Computed values

Task: estimate the LAK on r2SCAN geometries result for a Zn atom (bonded to 4 O; 2.62 Å from the defect) at interstitial H (charge +1; as a hydroxyl; nearest metals Zn at 2.4 Å, Zn at 2.5 Å, Zn at 2.5 Å, Zn at 2.6 Å and Zn at 2.6 Å) in non-crystalline Ga-Zn oxide of metal composition Ga:Zn = 1:5 (remark: such values missed their lab check; a learned potential made the glass).
Answer: C_Q (e²qQ/h) of ⁶⁷Zn -19.3 MHz